DFT results

| compound | method | d(I_ads–Co_surf), shortest [Å] | d(Si_ads–Co_surf), shortest [Å] | minimum Si-Si bond length between adsorbate and surface [Å] | d(C_ads–Si_surf), shortest [Å] | d(C_ads–Co_surf), shortest [Å] | I–Si bond distance in the adsorbate [Å] |
|---|---|---|---|---|---|---|---|
| adsorbate cyclo[CH(SiI)CHCHCHCH] on a CoSi(100) slab with Co and Si both in the terminating layer | rev-vdW-DF2 | 2.64 | 2.20 | 2.65 | 1.97 | 2.03 | 2.71 |